DFT results

* K4Br3Cl (Im-3m): r2SCAN+D4 cell volume per atom 29.9 Å^3/atom
* YLa3O6 (Pm): SevenNet-l3i5+D3(BJ) (machine-learned potential) formation energy per atom -3.53 eV atom⁻¹
* Ga2S2Se(100) surface (Imm2), 7.5 Å thin film: PBEsol+D3(BJ) (remark: doubtful: it includes the strain energy of another functional's geometry) γ_surf 0.59 J m⁻²
* Mn2SeTe (Cm), neutral missing Te atom, 32-atom supercell, elemental reference states: LDA (remark: doubtful: it includes the strain energy of another functional's geometry) E_f 3.33 eV
* Zn2MgHgS2Se2 (Ima2): PBEsol calculated density 5.183 g cm⁻³, average nearest-neighbor distance 2.407 Å, lattice parameter a 8.063 Å, lattice parameter b 8.103 Å, unit-cell edge length c 11.33 Å, Zn–neighbour distance averaged over the 4 closest atoms 2.411 Å
* MoWP2Cl2 (P3m1), Se at the Cl position (next to 3 Mo), substituted fraction x = 1/8: PBE+D3(BJ) computed HOMO-LUMO energy gap ΔEHL 0.000 eV
* SnCdNa2Se4(010) surface (C2/m), 4.0 Å thin film: PBE0@PBE ionization energy 6.59 eV
* CdCl2 (P-4m2): r2SCAN+rVV10 formation energy per atom -1.28 eV atom⁻¹; vs experiment: CdCl2 (R-3m): formation enthalpy = -389 kJ/mol (298 K)
* InAl2ScO6 (R3): PBE electron band mass 0.42 m_0
* TiHfCN (R3m), neutral C vacancy, 28-atom cell, from the pure elements: PBE (remark: doubtful: it includes the strain energy of another functional's geometry) E_f 1.38 eV
* orthorhombic As, isolated sheet, 2 layers thick: PBE+D3 ionization energy 4.44 eV
* LiSi2N3, thin film exposing the (110) face, approximately 9 Å thick, indexed in the ordered unit cell, with Cu on the outermost Li sites: WC CBM depth below vacuum 2.76 eV